| formula | symmetry | method | theoretical lowest direct bandgap [eV] | theoretical band gap with SOC [eV] |
|---|---|---|---|---|
| Gd₂O₉W₂ | P-1 | hybrid DFT (HSE06) | 4.48 | 4.45 |